{"formula": "Nb2SnGeO8", "sg": "Cmm2", "xc": "PET-MAD-S 1.6 (machine-learned potential)", "remark": "without LO-TO splitting", "ω_max(Γ) [cm^-1]": 818}
{"formula": "Ga2SbAs", "sg": "P3m1", "case": "+3% biaxial strain in the (0001) plane, other dimensions held", "xc": "PBE", "mean nearest-neighbor separation [angstrom]": 2.596, "shortest Sb–X distance (X in the first shell) [angstrom]": 2.688, "longest Sb bond length in the first coordination shell [angstrom]": 2.726}
{"formula": "CdZnS₂", "sg": "P3m1", "xc": "PBEsol", "atomic volume [A^3/atom]": 22.0}
{"formula": "Sr₄MoWCr₂O₁₂", "sg": "I4/mmm", "xc": "rSCAN", "remark": "not the ground state; doubtful", "total magnetic moment per atom [Bohr magnetons per atom]": 0.23}